DFT results

monoclinic AsBa2GeN (P21/m) by PBEsol -> bulk modulus 45 GPa